crystal, symmetry, system, method, result
MnCo4Al2Cd, Pmmm, -, DFT (r2SCAN), density of states within about 0.2 eV of the Fermi level 0.472 states/eV per atom; spin polarisation near the Fermi level 20.48 %; largest spin moment on one atom 3.063 μB
Sn2GeSi, R-3m, +2.4% biaxial strain in the (11-20) plane, SCAN+rVV10, density of states within about 0.2 eV of the Fermi level 0.130 states/eV per atom
trigonal NbSnPtS₆, P3m1, -, hybrid DFT (HSE06), density of states within about 0.2 eV of the Fermi level 0.184 states/eV per atom
orthorhombic Ta₂Zn, Fmmm, -, SG4, density of states within about 0.2 eV of the Fermi level 0.782 states/eV per atom; mean Fermi velocity 4.477 10⁵ m/s
tetragonal Y₂NBi, P4/nmm, under +6.75% shear between [100] and [001], rMS-RPBEl, density of states within about 0.2 eV of the Fermi level 0.078 states/eV per atom
hexagonal YPtP, P6̄m2, -, TM, density of states within about 0.2 eV of the Fermi level 0.375 states/eV per atom; mean Fermi velocity 5.415 10⁵ m/s
hexagonal Nb₄AlGeC₂, P6̄m2, -, DFT (PBEsol), density of states within about 0.2 eV of the Fermi level 0.374 states/eV per atom; shear modulus (Hill average) 108.5 GPa; Young's modulus (Hill average) 274.0 GPa; elastic constant C11 306.9 GPa; elastic constant C12 115.7 GPa; elastic constant C13 151.6 GPa
monoclinic Co₃Ag₄Cu, P2/m, +0.5% (001) biaxial strain, DFT (PBEsol), "density of states within about 0.2 eV of the Fermi level 0.922 states/eV per atom; spin polarisation near the Fermi level -64.08 %; largest spin moment on one atom 1.768 μB; energy relative to the unstrained cell 0.541 meV/atom; mean in-plane stress, positive in tension 1.308 GPa"
tetragonal YFe₂Ge₂, I4/mmm, in the unit cell of YPt₂Ge₂, hybrid DFT (HSE06), density of states within about 0.2 eV of the Fermi level 0.409 states/eV per atom; spin polarisation near the Fermi level -40.91 %; largest spin moment on one atom 3.101 μB
IrCuNi2Al4, R-3m, -, DFT (r2SCAN), density of states within about 0.2 eV of the Fermi level 0.288 states/eV per atom; shear modulus (Hill average) 88.52 GPa; Young's modulus (Hill average) 228.3 GPa; elastic constant C11 323.3 GPa; elastic constant C12 122.4 GPa; elastic constant C13 95.28 GPa
Au2CuP, P4/mmm, -, hybrid DFT (HSE06), density of states within about 0.2 eV of the Fermi level 0.338 states/eV per atom
hexagonal AsS, P6₃mc, -, HSE06+D3(BJ), density of states within about 0.2 eV of the Fermi level 0.703 states/eV per atom; mean Fermi velocity 4.352 10⁵ m/s
cubic TaPd₇, Fm3̄m, -, mBEEF, density of states within about 0.2 eV of the Fermi level 0.795 states/eV per atom
cubic perovskite BaNbO₃, -, -, DFT (LDA), density of states within about 0.2 eV of the Fermi level 0.250 states/eV per atom
orthorhombic RuNb₂Cr₂N₅, Imm2, -, TASK, density of states within about 0.2 eV of the Fermi level 0.305 states/eV per atom; spin polarisation near the Fermi level 8.14 %; largest spin moment on one atom 3.074 μB
orthorhombic TbCuC₂, Amm2, -, DFT (PBEsol), density of states within about 0.2 eV of the Fermi level 1.841 states/eV per atom; mean Fermi velocity 0.838 10⁵ m/s; spin polarisation near the Fermi level -88.11 %; largest spin moment on one atom 5.819 μB